C2H7N7O3 in No. 43; r2SCAN+rVV10; Bader volume averaged over C sites 7.2 Å³; Bader volume averaged over H sites 4.1 Å³; Bader volume averaged over O sites 16.3 Å³; Bader volume averaged over N sites 12.1 Å³